compound	space group	system	theory	electronic DOS in a window of about ±0.4 eV centered on the Fermi energy [states/eV per atom]
trigonal YSc5N6	P-3m1, No. 164	Vac(N)⁰ (site 3 of 3), 36-atom cell	GGA-PBE	0.128